When strontium tungstate in #141 is calculated with DFT (PBEsol), the volume is 16.8 Å³/atom.

When Zn4SSeTe2 in #121 is calculated with PET-MAD-S 1.6 (machine-learned potential), the volume is 24.7 Å³/atom.